Simulation summary

Q: What does DFT-r2SCAN give for a substitutional indium impurity at the zinc site (site 3 of 3) in Zn₆Te₅Se (space group P31m) (5.56% In) (remark: doubtful: the moment doesn't fit the electron count, so bands are partly filled on this k-mesh)?
A: The theoretical widest DOS gap near the Fermi level EF is 1.324 eV and the theoretical energy of the lowest unoccupied state relative to the highest occupied state is 0.000 eV.

Task: estimate the PET-OMat-S (machine-learned potential) result for the (11-20) surface plane of TiNi₃Al₂ (space group P-3m1) (8.2 Å film).
Answer: surface energy γ 1.65 J m-2

Q: What does DFT-PBEsol give for Li₉P₂N (space group R-3m)?
A: The hole eff. mass (directional harmonic avg.) is 0.931 m₀, the modulus of rigidity (Hill average) is 17.66 GPa, the Young's modulus (Voigt–Reuss–Hill average) is 45.29 GPa, the max. Γ phonon freq. (computed cell) is 668.5 cm⁻¹ and the Poisson's ratio (Hill) is 0.282.

Q: What does MACE-MPA-0+D3(BJ) (machine-learned potential) give for a substitutional zinc impurity at the indium site in InTe (space group P6₃/mmc) (1 in 16)?
A: The substitution energy is 0.29 eV.

Task: estimate the DFT (LDA) result for a two-dimensional (2D) nanosheet of skippenite (Bi₂Se₂Te) (space group R-3m) (2 layers).
Answer: electron affinity 4.98 eV

Q: What does DFT-PBE give for zircon-type YPO₄ (remark: doubtful: it includes the strain energy of another functional's geometry)?
A: The ΔHf is -2.98 eV atom⁻¹.

Q: What does DFT-PBEsol give for a substitutional arsenic impurity at the germanium site (site 4 of 5) in ordered Sn₀.₃₇₅Ge₀.₆₂₅ (space group Pmc2₁) (10% As)?
A: The length of lattice vector a is 4.322 Å, the unit cell dimension b is 7.346 Å, the c-axis lattice parameter is 13.82 Å, the average nearest-neighbor distance at the 4-coordinate dopant site is 2.581 Å and the ΔV_atom/V_atom is 1.100 %.

Q: What does rev-vdW-DF2 give for a two-dimensional (2D) nanosheet of PbSnO₂ (space group P4mm) (3 layers) (remark: doubtful)?
A: The VBM depth below vacuum is 5.60 eV.

Q: What does PBE+D3(BJ) give for ordered AlSe₀.₅S₀.₅ (space group P-6m2)?
A: The theoretical widest DOS gap near the Fermi level EF is 1.283 eV and the theoretical energy of the lowest unoccupied state relative to the highest occupied state is 1.283 eV.

Task: estimate the DFT-PBEsol result for Nb substituting for Ti (next to 6 N) in Ti4CN3 (space group Pm-3m) (25% Nb).
Answer: length of lattice vector a 4.274 Å, average nearest-neighbor distance at the 6-coordinate dopant site 2.137 Å and ΔV_atom/V_atom 3.406 %

Q: What does DFT-PBE give for a neutral Mg vacancy in MgHgS2 (space group R3m) (28-atom cell)?
A: The average outward displacement of the defect's nearest neighbors is 0.002 Å and the max. displacement of host atoms is 0.153 Å.

Q: What does HSEsol give for a two-dimensional (2D) nanosheet of CdTiCl₆ (space group C2) (2 layers)?
A: The theoretical smallest direct gap is 3.288 eV.